{"formula": "MgCoGa2", "sg": "P21/c", "xc": "r²SCAN", "E_form [eV atom⁻¹]": -0.22}